First-principles data

At the optB88-vdW//rev-vdW-DF2 level, the reaction RuO(chd)* → Ru(chd)* + O* on Ru(10-11) (chd: 1,3-cyclohexadiene) (remark: the same calculation in rev-vdW-DF2 missed its lab check) shows an activation energy from the adsorbed reactant of 0.37 eV.
According to optB88-vdW//rev-vdW-DF2, the reaction cyclo[CH2CH2CH2CH2CH2CH2]* → cyclo[CH2CH2CH2CH2CH2CH]* + H* on Mo(111) (remark: the same calculation in rev-vdW-DF2 missed its lab check) has an activation energy from the adsorbed reactant of 0.64 eV and a transition-state level on the energy profile, with the gas-phase reactant as zero of -0.05 eV.